| crystal | symmetry | case | functional | nearest-neighbour Bi–C distance, charge state +1 [Å] | off-centre displacement of the Bi atom at charge +1 [Å] | nearest-neighbour Bi–C distance, charge state 0 [Å] | off-centre displacement of the Bi atom at charge 0 [Å] | nearest-neighbour Bi–C distance, charge state -1 [Å] | off-centre displacement of the Bi atom at charge -1 [Å] |
|---|---|---|---|---|---|---|---|---|---|
| C (carbon) | Fd-3m | Bi_C | DD-RSH-CAM | 1.91 | 0.01 | 1.95 | 0.05 | 1.97 | 0.12 |